With r2SCAN with the gap of HSE06, with independent particles, we obtain for rock-salt CrN an extinction coefficient k of the film at 365 nm of 1.54 and an index of refraction of the film at 365 nm of 3.27. With r2SCAN, with independent particles, we obtain for W2CuGaAl4 (P42/mcm) an extinction coefficient k of the film at 365 nm of 2.79 and an index of refraction of the film at 365 nm of 4.13. Calculations on Mg4GeSi (Cmmm) with r2SCAN, with independent particles yield an extinction coefficient k of the film at 365 nm of 3.65 and an index of refraction of the film at 365 nm of 2.87. With r2SCAN, with independent particles, we obtain for RuGaAl (P4/nmm) an extinction coefficient k of the film at 365 nm of 2.44 and an index of refraction of the film at 365 nm of 3.77. With r2SCAN with the gap of HSE06, with independent particles, we obtain for CuAlSi2As4 (I-4) an extinction coefficient k of the film at 365 nm of 1.85 and an index of refraction of the film at 365 nm of 3.75. Calculations on Ag2HgSiO4 (Fmm2) with r2SCAN with the gap of HSE06, with independent particles yield an extinction coefficient k of the film at 365 nm of 0.26 and an index of refraction of the film at 365 nm of 2.13. With r2SCAN, with independent particles, we obtain for ReCuAl2 (I-4m2) an extinction coefficient k of the film at 365 nm of 2.68 and an index of refraction of the film at 365 nm of 3.43. With r2SCAN with the gap of HSE06, with independent particles, we obtain for Mg3BiN (P63/mmc) an extinction coefficient k of the film at 365 nm of 2.40 and an index of refraction of the film at 365 nm of 3.89. With r2SCAN, with independent particles, we obtain for anti-ThCr2Si2-type Gd2BiO2 an extinction coefficient k of the film at 365 nm of 1.06 and an index of refraction of the film at 365 nm of 2.77. With r2SCAN with the gap of HSE06, with independent particles, we obtain for LaO(O2) (Cmcm) an extinction coefficient k of the film at 365 nm of 0.19 and an index of refraction of the film at 365 nm of 1.61. Calculations on TaVP4 (C2/m) with r2SCAN, with independent particles yield an extinction coefficient k of the film at 365 nm of 2.44 and an index of refraction of the film at 365 nm of 4.11. Calculations on W2Re2CN (P-6m2) with r2SCAN, with independent particles yield an extinction coefficient k of the film at 365 nm of 2.48 and an index of refraction of the film at 365 nm of 4.15. Calculations on Mn2RhO6 (P4_2/mnm) with r2SCAN+U with the gap of HSE06, with independent particles yield an extinction coefficient k of the film at 365 nm of 1.42 and an index of refraction of the film at 365 nm of 3.39. Calculations on Bi2SeS2 (R-3m) with r2SCAN with the gap of HSE06, with independent particles yield an extinction coefficient k of the film at 365 nm of 3.39 and an index of refraction of the film at 365 nm of 4.51. With r2SCAN, with independent particles, we obtain for fluorite-type PtGa2 an extinction coefficient k of the film at 365 nm of 2.10 and an index of refraction of the film at 365 nm of 2.58. With r2SCAN, with independent particles, we obtain for Zr2SnO2 (I4/mmm) an extinction coefficient k of the film at 365 nm of 2.33 and an index of refraction of the film at 365 nm of 2.65. With r2SCAN, with independent particles, we obtain for rock-salt ScP (Fm-3m) an extinction coefficient k of the film at 365 nm of 2.04 and an index of refraction of the film at 365 nm of 2.88. Calculations on Ni5SbAs (P4/mmm) with r2SCAN, with independent particles yield an extinction coefficient k of the film at 365 nm of 2.22 and an index of refraction of the film at 365 nm of 2.20. Calculations on Li4CuNb5O10 (P-6m2) with r2SCAN+U with the gap of HSE06, with independent particles yield an extinction coefficient k of the film at 365 nm of 0.80 and an index of refraction of the film at 365 nm of 3.43. Calculations on TaNbMoSi6 (P2/m) with r2SCAN, with independent particles yield an extinction coefficient k of the film at 365 nm of 2.61 and an index of refraction of the film at 365 nm of 4.08. Calculations on Ni4Be2Si (I4/mmm) with r2SCAN, with independent particles yield an extinction coefficient k of the film at 365 nm of 2.11 and an index of refraction of the film at 365 nm of 1.92. Calculations on half-Heusler LiInGe (F-43m) with r2SCAN, with independent particles yield an extinction coefficient k of the film at 365 nm of 3.48 and an index of refraction of the film at 365 nm of 4.02. With r2SCAN, with independent particles, we obtain for AuSi2 (Pbca) an extinction coefficient k of the film at 365 nm of 3.88 and an index of refraction of the film at 365 nm of 2.97. Calculations on Bi2Se2S (R-3m) with r2SCAN with the gap of HSE06, with independent particles yield an extinction coefficient k of the film at 365 nm of 3.64 and an index of refraction of the film at 365 nm of 4.55. Calculations on Ru2ZrSi (Fm-3m) with r2SCAN with the gap of HSE06, with independent particles yield an extinction coefficient k of the film at 365 nm of 1.84 and an index of refraction of the film at 365 nm of 4.10. With r2SCAN+rVV10, with independent particles, we obtain for Ta2W3GeSi9 (I4mm) an extinction coefficient k of the film at 365 nm of 2.40 and an index of refraction of the film at 365 nm of 4.05. With r2SCAN+U, with independent particles, we obtain for BiCoRh2O5 (Cmcm) an extinction coefficient k of the film at 365 nm of 1.26 and an index of refraction of the film at 365 nm of 2.63. Calculations on SnTe3 (P4/mmm) with r2SCAN+rVV10, with independent particles yield an extinction coefficient k of the film at 365 nm of 3.24 and an index of refraction of the film at 365 nm of 0.69. With r2SCAN+rVV10 with the gap of HSE06, with independent particles, we obtain for Ag2Pb2Te2S (R-3m) an extinction coefficient k of the film at 365 nm of 3.19 and an index of refraction of the film at 365 nm of 3.22. Calculations on Ag2HgGeTeSe3 (Cm) with r2SCAN+rVV10, with independent particles yield an extinction coefficient k of the film at 365 nm of 1.24 and an index of refraction of the film at 365 nm of 3.01. With r2SCAN with the gap of HSE06, with independent particles, we obtain for Li2Zn2Mo2O9 (P-3c1) an extinction coefficient k of the film at 365 nm of 0.00 and an index of refraction of the film at 365 nm of 2.61. Calculations on Ca4LaBi3O (P4/mmm) with r2SCAN with the gap of HSE06, with independent particles yield an extinction coefficient k of the film at 365 nm of 1.86 and an index of refraction of the film at 365 nm of 2.87.